ZnGaPS (Pmm2) by HSE06 hybrid DFT => calculated bandgap energy 1.73 eV
La3AlS6 (Cmc21) by HSE06 hybrid DFT => calculated bandgap energy 3.09 eV